[HISS] C vacancy with added 4 H near the interface of SiO2 on the polar faces of 4H-SiC, interface 1 (SiO₂ on the silicon face, (0001), of 4H-SiC), 3.8 Å into the 4H-SiC (remark: one site in one model; not checked against measurements): binding energy of 4 H relative to free atoms (positive = bound), in charge state +2 before and after = 8.13 eV, binding energy of 4 H relative to free atoms (positive = bound), in charge state +1 before and after = 7.99 eV, binding energy of 4 H relative to free atoms (positive = bound), in charge state 0 before and after = 10.05 eV, binding energy (positive if bound) relative to 4 free H atoms (Fermi level at the VBM of 4H-SiC) = 8.13 eV, binding energy (positive if bound) relative to 4 free H atoms (Fermi level at mid-gap of 4H-SiC) = 9.93 eV, binding energy (positive if bound) relative to 4 free H atoms (Fermi level at the CBM of 4H-SiC) = 8.76 eV
[DFT-r2SCAN] V_Si + 4 H near the Si₃N₄/Si(001) interface, 3.8 angstroms inside the silicon from interface 1 (remark: one site in one model; includes a wider rearrangement of the stack; not checked against measurements): binding energy of 4 H relative to free atoms (positive = bound), in charge state +2 before and after = 11.36 eV